{"compound": "low-cristobalite SiO2(101) (single-silanol coverage: 4.9 nm⁻²)", "system": "band of the bend of NH bonded to Mo and N (the lower in wavenumber of 2 such; one mode per cell) at the reacting site after the step O-MoCl4* + N2H4 → O-MoCl3(NHNH2)* + HCl (earlier: MoCl5 binds at O-H and loses Cl as HCl), computational cell 1.6 nm² in area", "method": "DFT (PBEsol)", "remark": "not checked against measurements; the product may have lower forms", "integrated IR absorption intensity per cell, polarised along the surface normal [km/mol]": 26}
{"compound": "amorphous oxide of In and Ga in the atomic ratio 1:5", "system": "Ga atom (bonded to 5 O at 1.88 to 2.30 Å), defect-free, melt-quenched sample 4", "method": "DFT (r2SCAN)", "remark": "such values missed their lab check; a learned potential made the glass", "gallium-71 quadrupolar coupling C_Q [MHz]": -22.4, "asymmetry ηQ of the quadrupole coupling tensor": 0.26}
{"compound": "gas-phase dissociative electron attachment e⁻ + La(NHMe)3 → La(NHMe)2⁻ + NHMe", "method": "ωB97M-V//ωB97X-D3(BJ)", "remark": "not checked against measurements", "thermochemical threshold at 0 K [eV]": 3.11}
{"compound": "reaction Rh(acac)3* → Rh(acac)2* + acac* on Rh(111) precovered with 3.8 CO per nm²", "system": "1.57 nm² cell, acac: acetylacetonate", "method": "RPBE//rev-vdW-DF2", "remark": "DFT didn't follow the whole path; the clean surface's value is doubtful", "ΔETS relative to the clean surface (gas-phase reference for both) [eV]": 0.48}
{"compound": "bare Si(111), with adatoms and rest atoms (2×2)", "system": "surface Si atom (bonded to 3 Si, and to Si of the adsorbate; 1.1 Å below the adsorbate-free surface's top heavy atom) beside reacted SiH2Cl2 (split into ClH2Si (on Si) and Cl (on Si)), coverage 0.65 per nm²", "method": "r²SCAN on r²SCAN+rVV10 geometries", "remark": "the real surface's full reconstruction is left out; other products may be lower", "ground-state QTAIM charge of Si [e]": 0.18, "Q_Bader of Si (final state, incl. core-hole charge) [e]": -1.59}
{"compound": "monoclinic ZrO2", "space_group": "P21/c", "system": "Sc on Zr's site next to interstitial H, charge 0, atom: O with 1 H at 0.99 Å, 1 Sc at 2.19 Å, 2 Zr at 2.19 to 2.27 Å and 1 O at 2.60 Å, 1.0 Å from the defect", "method": "HSE06 ΔSCF on r²SCAN geometries", "remark": "such values missed their lab check", "ΔEB(O 1s) relative to the same site in the perfect lattice [eV]": 1.91, "O 1s XPS chemical shift vs. the mean of all oxygen sites in the defect-free crystal [eV]": 1.66}
{"compound": "hexagonal La2O3", "system": "Hf-H pair (Hf_La–H_i), charge 0, on the O site with 4 La at 2.37 to 2.45 Å, atom: O with 1 Hf at 2.18 Å and 4 La at 2.67 to 2.79 Å, 2.2 Å from the defect", "method": "HSE06 ΔSCF on r²SCAN geometries", "remark": "such values missed their lab check", "ΔEB(O 1s) relative to the same site in the perfect lattice [eV]": 0.48, "O 1s XPS chemical shift vs. the mean of all oxygen sites in the defect-free crystal [eV]": 0.21}
{"compound": "clean β-Ga2O3(010) surface", "system": "Si atom (in C6H16NSi; bonded to 2 H and N, and to 2 O of the surface) of reacted SiH3(NiPr2) (split into C6H16NSi (on Ga and O) and H (on Ga)), coverage = 0.73/nm2", "method": "HSE06 ΔSCF on r²SCAN+rVV10 geometries", "remark": "its lab check passed, but had no case like this; the surface is metastable, as it has a lower form; other products may be lower", "Si 2p3/2 BE (vs. E_vac of the adsorbate-free surface, one-point calibration to experiment) [eV]": 108.05}
{"compound": "amorphous oxide of Ga and Zn in the atomic ratio 1:5", "system": "O atom (bonded to 4 Zn; 3.61 Å from the defect) at an O vacancy holding two H (charge 0; as two H on metals; the missing O was bonded to 1 Ga and 3 Zn; nearest metals Ga at 1.6 Å, Zn at 2.1 Å, Zn at 2.2 Å, Zn at 3.0 Å and Zn at 3.5 Å)", "method": "DFT (r2SCAN)", "remark": "such values missed their lab check; a learned potential made the glass; includes a lasting rearrangement of the glass; the sign means little, as η is near 1", "C_Q(¹⁷O) [MHz]": -1.54, "asymmetry ηQ of the quadrupole coupling tensor": 0.98}
{"compound": "Si–O bond scission of Si(CH3)2–O by aqueous HF in cyclic Si(CH3)2O(SiH2O) (cluster model for a low-dielectric-constant organosilicate)", "system": "microsolvated by 3 extra waters, 1 mol/L etchant, associative route", "method": "ωB97M-V/SMD//B3LYP-D4", "remark": "this method missed its lab check", "ΔEel(separated reactants → reactant complex) [kJ mol⁻¹]": -20.3, "E_elec(PC) rel. to isolated reactants [kJ mol⁻¹]": -145.6}
{"compound": "O added to a regular Ge-Ge bond near the nitridated GeO2/Ge(001) interface", "system": "1.1 Å from interface 2 on the Ge side", "method": "hybrid DFT (HSE06)", "remark": "one site in one model; this method missed its lab check", "isotropic 73Ge hyperfine splitting constant of the atom bearing the most spin density, in the +1 charge state [MHz]": -175.8}
{"compound": "gaseous SnMe3(NMe2)", "system": "name: (dimethylamido)trimethyltin", "method": "binary-encounter-Bethe (BEB) theory on Hartree-Fock orbitals with an ωB97M-V threshold", "remark": "this method missed its lab check", "total electron ionization (EI) cross-section maximum [Å²]": 20.8}
{"compound": "pristine tantalum (110) substrate", "system": "surface Ta atom (bonded to H and 10 Ta, and to C of the adsorbate; 0.1 Å above the adsorbate-free surface's top heavy atom; one of 3 alike) beside reacted InMe3 (split into CH3In (on Ta) and 2 × CH3 (on Ta)), coverage = 0.81/nm2", "method": "r²SCAN on r²SCAN+rVV10 geometries", "remark": "other products may be lower", "ground-state QTAIM charge of Ta [e]": 0.13, "Q_Bader of Ta (final state, incl. core-hole charge) [e]": -0.58}
{"compound": "C", "space_group": "Fd-3m", "system": "Mg on C's site next to interstitial C, in its lowest form at each charge", "method": "hybrid DFT (HSE06)", "hydrostatic strain-induced shift in formation energy for charge state q = -2 at ΔV/V = -1.5%, with EF at the valence band maximum [meV]": 870, "hydrostatic strain-induced shift in formation energy for charge state q = -2 at ΔV/V = +1.5%, with EF at the valence band maximum [meV]": -854, "formation energy relative to the unstrained crystal at -2% biaxial strain in the (001) plane, most stable orientation, defect charge -2, Fermi energy at the valence band edge [meV]": 781, "formation energy relative to the unstrained crystal at +2% biaxial strain in the (001) plane, most stable orientation, defect charge -2, Fermi energy at the valence band edge [meV]": -2980, "formation enthalpy change of the defect in charge state -2 with uniaxial loading along [110] to -1% strain, preferred orientation, Fermi energy at the valence-band edge [meV]": 108, "formation enthalpy change of the defect in charge state -2 with uniaxial loading along [110] to +1% strain, preferred orientation, Fermi energy at the valence-band edge [meV]": -799}
{"compound": "HBr/α-Al2O3(0001), hydroxylated (terminal OH: 5.1 nm⁻², bridging OH: 5.1 nm⁻²)", "system": "coverage 0.73 per nm², reacted: split into Br (on Al) and H (on O), 1 Br-H bond opened", "method": "RPBE-D3//r²SCAN+rVV10", "remark": "not checked against measurements; other products may be lower", "energy of reactive adsorption from the gas phase, negative for exothermic adsorption [eV]": -1.07}
{"compound": "Cu", "space_group": "#225", "system": "I randomly substituted for Cu, defect-to-lattice-site ratio 5.8:100", "method": "DFT (PBEsol)", "remark": "the lattice partly rebuilt itself on relaxing; a cell changed shape, which a film might not allow; not fully relaxed", "theoretical density [g/cm³]": 9.02, "volume dilatation referred to a perfect lattice of as many sites (uncertain by no less than 0.5 percentage points) [%]": 9.8}
{"compound": "amorphous InGaZnO_x (In/Ga/Zn molar ratio 3/1/2)", "system": "O atom (of those within 4 Å) whose 1s level changes most at an O vacancy (charge 0)", "method": "DFT (r2SCAN)", "remark": "such values missed their lab check; a learned potential made the glass; some sites may ionize in a larger cell; some sites include a lasting rearrangement of the glass", "average absolute ¹⁷O quadrupole coupling constant C_Q for 24 sites [MHz]": 3.17, "lower end of the range of ¹⁷O C_Q magnitudes across 24 sites [MHz]": 0.30, "unsigned ¹⁷O QCC (C_Q), max. over 24 sites [MHz]": 6.06, "standard deviation (1σ) of the magnitude of the ¹⁷O quadrupolar coupling constant C_Q over 24 sites [MHz]": 1.27, "¹⁷O NMR quadrupolar coupling magnitude abs(C_Q), averaged over the 5 sites with 3 O–In and 1 O–Zn bonds each [MHz]": 1.92, "size of the quadrupole coupling C_Q of ¹⁷O, mean over the 5 sites where it's bonded to 1 In, 1 Ga and 2 Zn [MHz]": 3.35}
{"compound": "reaction cyclo[C(CH3)(NCH3)N(CH3)SiH2]* → SiH2N(C(CH3)(NCH3))(CH3)* on Ni/Si-terminated NiSi(010) (axes b < a < c)", "method": "rev-vdW-DF2", "remark": "this method missed its lab check; a bond is so stretched that an adsorbate may be little more than its pieces; the barrier may be far too high, as the path may not begin at the reactant's lowest pose; the path may not begin at the reactant's pose", "activation energy from the adsorbed reactant [eV]": 0.45}
{"compound": "gaseous TeCl(OMe)", "system": "name: chloro(methoxo)tellurium", "method": "G0W0@ωB97X-D3(BJ)//ωB97X-D3(BJ)", "remark": "not checked against measurements", "ionisation energy of occupied level 8, counted from the highest, degenerate levels grouped [eV]": 15.9, "ionisation energy of occupied level 9, counted from the highest, degenerate levels grouped [eV]": 19.8, "ionisation energy of occupied level 10, counted from the highest, degenerate levels grouped [eV]": 22.7, "ionisation energy of occupied level 11, counted from the highest, degenerate levels grouped [eV]": 25.2, "ionisation energy of occupied level 12, counted from the highest, degenerate levels grouped [eV]": 31.2}
{"compound": "MoP", "space_group": "P-6m2", "system": "O migration by the interstitial mechanism, in the slowest direction, nearly isotropic", "method": "r²SCAN + harmonic transition-state theory", "remark": "not checked against measurements", "log10 of the diffusion coefficient in m²/s at 100 °C": -37.3, "log10 of the diffusion coefficient in m²/s at 400 °C": -23.2, "log10 of the diffusion coefficient in m²/s at 800 °C": -16.6, "activation energy for diffusion from the Arrhenius slope at 400 °C [eV]": 2.35, "log₁₀[D₀/(m² s⁻¹)] at 400 °C": -5.6}
{"compound": "reaction Sc(Me-amd)Cp2* → Sc(CH3NC(CH3)NCH2)Cp2* + H* on Al/Sc-terminated Al3Sc(111) precovered with 2.0 (Cp) per nm²", "system": "2.03 nm² cell, Me-amd: N,N'-dimethylacetamidinate", "method": "optB88-vdW//rev-vdW-DF2", "remark": "the same calculation in rev-vdW-DF2 missed its lab check on clean surfaces' barriers; any barrier to entering the layer is left out", "apparent activation energy relative to the gas-phase reactant [eV]": -0.17}
{"compound": "amorphous InGaZnO_x (In/Ga/Zn molar ratio 3/1/1)", "system": "O atom (bonded to 2 In and 1 Zn; 3.80 Å from the defect) at an O vacancy (charge +2; the missing O was bonded to 2 In and 1 Ga; nearest metals Ga at 1.7 Å, In at 2.1 Å, In at 2.3 Å, In at 3.2 Å and Ga at 3.3 Å)", "method": "DFT (r2SCAN)", "remark": "such values missed their lab check; a learned potential made the glass", "C_Q(¹⁷O) [MHz]": 5.01, "asymmetry ηQ of the quadrupole coupling tensor": 0.88}
{"compound": "amorphous InGaZnO4 with a surface OH density of 6.9 nm⁻²", "system": "band of the O-H stretch of weakly hydrogen-bonded OH bonded to Ga (one mode per cell) at the reacting site before the step O-H* + O-AlMe2* → (O)2AlMe* + CH4 (earlier: AlMe3 monomer binds at O-H and loses Me as CH4), computational cell 1.2 nm² in area", "method": "r²SCAN+rVV10", "remark": "such values missed their lab check in r2SCAN+rVV10; one small patch, and a learned potential made the glass; noisy force constants; rough for a hydrogen-bonded group", "anharmonic vibrational frequency in the Morse approximation [1/cm]": 3573}
{"compound": "a regular Si-Si bond near the interface of SiO2 on relaxed Si0.25Ge0.75(001)", "system": "0.7 Å into the Si0.25Ge0.75 from interface 2, total charge 0, reaction: Si-Si + NH3 → Si-NH2 + H-Si", "method": "hybrid DFT (HSE06)", "remark": "one path at one site in one model; an end point may not be fully relaxed; not checked against measurements", "EFS relative to neutral site + NH3(g) [eV]": 0.57}
{"compound": "free-standing (111) slab of polar orthorhombic (Pca21) HfO2 with 6 cation layers", "system": "polarization along c, 1 OH⁻ added on the face P points toward and 1 H⁺ on the face it points away from, 2 Al replacing Hf with 1 O vacancy per 45 Å² cell, dopants in the first cation layer of the face P points toward", "method": "PBEsol on r²SCAN+rVV10 geometries", "remark": "not checked against measurements; includes a lasting rearrangement of the host; sensitive to the arrangement of H", "dopant-induced shift in the vacuum-level step ΔE_vac (P+ surface minus P− surface) [eV]": 0.24}
{"compound": "V_O + Cl near the interface of a-La2O3 on a-SiO2", "system": "0.5 Å into the a-La2O3 from interface 1", "method": "DFT (r2SCAN)", "remark": "one site in one model; a nearby site is lower; a lower state of another sort isn't counted; a lower structure may be missing; not checked against measurements", "E_bind of Cl (isolated-atom reference, positive = stable against loss of the atom), EF at the amorphous La2O3 VBM [eV]": 3.65}
{"compound": "bare GaAs(110) + 1.5 Cl/nm²", "system": "recoil ejection of Cl from the surface, PKA: outermost Cl with 1 Cl–Ga bond to the surface, direction: outward normal, cell: 1.35 nm², temperature: 0 K", "method": "r²SCAN molecular dynamics", "remark": "not checked against measurements; from the kinematics of one elastic head-on hit from behind, so not a sputtering threshold", "He ion energy required to give the threshold recoil in a head-on elastic collision [eV]": 12.2, "Ne ion energy required to give the threshold recoil in a head-on elastic collision [eV]": 4.80, "Ar ion energy required to give the threshold recoil in a head-on elastic collision [eV]": 4.45, "Kr ion energy required to give the threshold recoil in a head-on elastic collision [eV]": 5.31, "Xe ion energy required to give the threshold recoil in a head-on elastic collision [eV]": 6.63, "threshold electron energy for knock-on ejection [keV]": 67.2}
{"compound": "missing O atom near the interface of a HfO2 film on GaAs(110)", "system": "2.0 Å inside the amorphous HfO2 layer from interface 1, the top (110) GaAs face, 3 Hf neighbours bonded", "method": "hybrid DFT (HSE06)", "remark": "one site in one model; a lower structure may be missing; this method missed its lab check", "vertical charge transition level above the GaAs VBM (charge +2 → +1) [eV]": 1.22, "structural relaxation energy after vertical charging, q = +2 to q = +1 [eV]": 0.96, "vertical charge transition level above the GaAs VBM (charge +1 → +2) [eV]": -0.42, "structural relaxation energy after vertical charging, q = +1 to q = +2 [eV]": 0.69, "ΔQ (+2/+1) [amu^½ Å]": 5.7}
{"compound": "antimonselite (Sb2Se3)", "system": "Cr at an interstitial site (Cr_i)", "method": "hybrid DFT (HSE06)", "distance between Cr and its nearest neighbor Se in the +3 charge state [angstrom]": 2.51, "distance between Cr and its nearest neighbor Se in the +2 charge state [angstrom]": 2.51, "distance between Cr and its nearest neighbor Se in the 0 charge state [angstrom]": 2.47, "distance between Cr and its nearest neighbor Se in the -1 charge state [angstrom]": 2.42, "distance between Cr and its nearest neighbor Se in the -3 charge state [angstrom]": 2.43, "distance between Cr and its nearest neighbor Se in the -4 charge state [angstrom]": 2.47}
{"compound": "amorphous InGaZnO_x (In/Ga/Zn molar ratio 3/2/1)", "system": "O atom (neighbours In at 2.13 Å (which has 5 O), In at 2.29 Å (5 O), In at 2.32 Å (6 O), In at 2.33 Å (5 O); 2.4 Å from the defect) at an O vacancy (charge 0; the missing O was bonded to 3 In; nearest metals In at 1.9 Å, In at 1.9 Å, In at 2.5 Å, In at 3.0 Å and Ga at 3.4 Å), convolved with a 1 eV broadening function, energies calibrated on the observed peak of ZnO", "method": "r²SCAN with a full core hole", "remark": "such values missed their lab check; a learned potential made the glass", "O K-edge NEXAFS peak position (5th of 5) [eV]": 544.5}
{"compound": "amorphous Ga-Zn oxide (Ga:Zn = 2:1)", "system": "O atom (bonded to 3 Ga at 1.83 to 2.03 Å), defect-free, quenched sample 4", "method": "DFT (r2SCAN)", "remark": "such values missed their lab check; a learned potential made the glass; the sign means little, as η is near 1", "C_Q(¹⁷O) [MHz]": 5.10, "asymmetry ηQ of the quadrupole coupling tensor": 0.96}
{"compound": "amorphous InGaZnO_x (In/Ga/Zn molar ratio 1/4/1)", "system": "O atom (of a hydroxyl; neighbours Ga at 1.95 Å (which has 4 O), Zn at 2.23 Å (5 O), In at 2.42 Å (5 O); H at 0.984 Å; 0.98 Å from the defect) at an O vacancy holding two H (charge +2; as one H on metal and a hydroxyl; the missing O was bonded to 1 In, 1 Ga and 1 Zn; nearest metals Ga at 2.0 Å, In at 2.2 Å, Zn at 2.2 Å, Ga at 3.2 Å and Ga at 3.8 Å)", "method": "LAK on r²SCAN geometries", "remark": "such values missed their lab check; a learned potential made the glass", "C_Q(¹⁷O) [MHz]": -5.12, "asymmetry ηQ of the quadrupole coupling tensor": 0.73}